DFT results

At the r2SCAN level, SrCaAgZn [No. 216] shows a ħω_p of 5.32 eV, a Fermi velocity vF (rms) of 6.05 ×10⁵ m/s and a λ × ρ0 of 11.7 ×10⁻¹⁶ Ω m².